| crystal | symmetry | system | method | remark | Al 2p binding energy shift with respect to the pristine bulk [eV] |
|---|---|---|---|---|---|
| rhombohedral LaAlO3 | R-3c, no. 167 | F-vacancy pair (F_O–V_La), charge -2, atom: Al with 5 O at 1.86 to 1.91 Å and 1 F at 1.98 Å, 2.0 Å from the defect | PBEsol ΔSCF on r2SCAN geometries | such values missed their lab check, which had only other elements | 0.13 |